Simulation summary

According to r2SCAN, a Zn atom (neighbours O at 1.84, 1.85 and 1.93 Å; nearest metal Zn at 2.78 Å; 4.46 Å from the defect) at an O vacancy (charge +1; the missing O was bonded to 5 Zn; nearest metals Zn at 2.2 Å, Zn at 2.2 Å, Zn at 2.3 Å, Zn at 2.4 Å and Zn at 2.7 Å) in a-GaZnO (Ga:Zn = 1:5) (remark: not checked against measurements; a learned potential made the glass; it may ionize in a larger cell; the isotropic part lacks core polarization; this form is never the stable one in HSE06) has an isotropic ⁶⁷Zn hyperfine coupling constant of 13.9 MHz, a ⁶⁷Zn hyperfine principal value (smallest in magnitude) of 12.7 MHz, a ⁶⁷Zn HFC tensor principal value of intermediate magnitude of 13.8 MHz and a principal ⁶⁷Zn hyperfine coupling constant of largest magnitude of 15.1 MHz. At the HSE06 on r2SCAN geometries level, a Zn atom (neighbours O at 1.93, 1.99, 2.05 and 2.08 Å; H at 1.74 Å; nearest metal Zn at 3.09 Å; 1.74 Å from the defect) at an O vacancy holding two H (charge +1; as two H on metals; the missing O was bonded to 2 In, 1 Ga and 1 Zn; nearest metals In at 2.1 Å, Zn at 2.2 Å, Ga at 2.3 Å, In at 2.7 Å and Zn at 3.1 Å) in amorphous form of InGaZnO₄ (remark: a learned potential made the glass; the structure isn't a minimum in HSE06; the isotropic part lacks core polarization; this form is never the stable one in HSE06) shows an isotropic ⁶⁷Zn hyperfine coupling constant of -47.8 MHz, a ⁶⁷Zn hyperfine principal value (smallest in magnitude) of -28.3 MHz, a ⁶⁷Zn HFC tensor principal value of intermediate magnitude of -52.5 MHz and a principal ⁶⁷Zn hyperfine coupling constant of largest magnitude of -62.5 MHz. At the r2SCAN level, a Zn atom (neighbours O at 1.93, 1.95, 1.99 and 2.03 Å; nearest metal Zn at 2.75 Å; 4.84 Å from the defect) at an O vacancy (charge +1; the missing O was bonded to 4 Zn; nearest metals Zn at 1.9 Å, Zn at 2.0 Å, Zn at 2.8 Å, Zn at 2.9 Å and Zn at 3.2 Å) in a-In–Ga–Zn–O with cation ratio In:Ga:Zn = 1:3:6 (remark: not checked against measurements; a learned potential made the glass; the isotropic part lacks core polarization; this form is never the stable one in HSE06) shows an isotropic ⁶⁷Zn hyperfine coupling constant of 10.7 MHz, a ⁶⁷Zn hyperfine principal value (smallest in magnitude) of 10.3 MHz, a ⁶⁷Zn HFC tensor principal value of intermediate magnitude of 10.3 MHz and a principal ⁶⁷Zn hyperfine coupling constant of largest magnitude of 11.7 MHz.